| Formula | System | Functional | Remark | Fermi-referenced Ru 3d5/2 XPS binding energy calibrated to a single measured peak [eV] | XPS chemical shift of Ru 3d5/2 from the substrate component [eV] | Ru 3d5/2 core-level shift excluding final-state screening, relative to the same line of the substrate [eV] | Final-state contribution to the Ru 3d5/2 core-level shift relative to the substrate peak [eV] |
|---|---|---|---|---|---|---|---|
| clean (0001) surface of ruthenium | surface Ru atom (bonded to H and 9 Ru, and to C of the adsorbate; level with the adsorbate-free surface's top heavy atom; one of 4 alike) beside intact adsorbed Pt(MeCp)Me3, coverage 0.99 per nm² | r²SCAN ΔSCF on r²SCAN+rVV10 geometries | its lab check passed, but had no case like this; partly dissociated, with a bond stretched by over 18%; at best metastable, as a reacted form is lower | 279.80 | -0.19 | -0.21 | 0.02 |